DFT results

(001)-oriented Ca2NiZn surface [P21/m], outermost layer Ca, subsurface Zn; r2SCAN meta-GGA; surface energy: 0.80 J m⁻²
silver dichromate (Ag2Cr2O7) [P-1], (100)-oriented surface, outermost layer O, subsurface O and O; r2SCAN meta-GGA; surface energy: 0.20 J m⁻²